Simulation summary

r2SCAN predicts that Ba13Y6F43 (R3) has a net magnetic moment of 0.00 μB/atom.

r2SCAN gives Ba2AgIn4Sn3 (P-4m2, No. 115) an absorption of a small sphere in water (400 to 700 nm) of 14 μm²/μm³ and an absorption of a small sphere in water (700 to 1350 nm) of 4.9 μm²/μm³.

r2SCAN predicts that Ba2Ag3ZnIn4 (P-4m2) has a plasma frequency of 4.42 eV, a rms Fermi velocity of 6.00 ×10⁵ m/s, a resistivity times mean free path of 16.0 ×10⁻¹⁶ Ω m², a lowest plasma frequency of 3.03 eV, a highest plasma frequency of 4.97 eV and a resistivity times mean free path along best axis of 12.4 ×10⁻¹⁶ Ω m².

r²SCAN+U gives Nd2CoPtO6 (P21/c, No. 14) a bulk over shear modulus of 3.18, a longitudinal sound speed of 5.44 km/s, a transverse sound speed of 2.56 km/s, a mean sound speed of 2.88 km/s, a Debye temperature of 372 K and a minimum lattice thermal conductivity of 1.1 W/(m K).

r2SCAN predicts that SrMn2S4 (Fdd2, No. 43) has a volume of 22.0 Å³/atom.

r2SCAN gives Y2Ni3Ga (P63/mmc, No. 194) a wavelength (dip in reflectance) of 660 nm and a reflectance (dip in reflectance) of 58 %.

r2SCAN predicts that FePSe (P21/c, No. 14) has an elastic constant (C46) of -25.9 GPa.

r2SCAN gives BaCuAuSn2 (I-4m2, No. 119) an interband ε2 (3 eV) of 13 and an interband ε2 (5 eV) of 5.8.

r²SCAN+rVV10 gives rhombohedral antimony a shear modulus of 28.9 GPa, a Young's modulus of 69.9 GPa, a Poisson ratio of 0.21, a density of 6.59 g/cm³, a hydrostatic bulk modulus of 36.4 GPa and a universal anisotropy index of 2.9. When it is measured, the shear modulus is 19.719 GPa (wire), the Young's modulus is 77.9 GPa (298 K), the Poisson's ratio is 0.25 (α-As type), the density is 6.68 g/cm³ (grey, 293 K) and the bulk modulus is 42 GPa (298 K).

r²SCAN+rVV10 predicts that BaPdZrSe3 (P21/m, No. 11) has a states at the Fermi level of 0.055 per eV per atom.

r²SCAN+rVV10 predicts that TiTa4S10 (R3m, No. 160) has a plasma frequency of 2.05 eV, a rms Fermi velocity of 2.41 ×10⁵ m/s, a resistivity times mean free path of 32.7 ×10⁻¹⁶ Ω m², a lowest plasma frequency of 0.17 eV, a highest plasma frequency of 2.51 eV and a resistivity times mean free path along best axis of 21.8 ×10⁻¹⁶ Ω m².

r²SCAN+U+rVV10 gives Li2AgMnBr6 (P1, No. 1) a states at the Fermi level per eV per atom of its element (Ag 4d) of 0.39, a states at the Fermi level per eV per atom of its element (Mn 3d) of 0.16 and a states at the Fermi level per eV per atom of its element (Br 4p) of 0.22.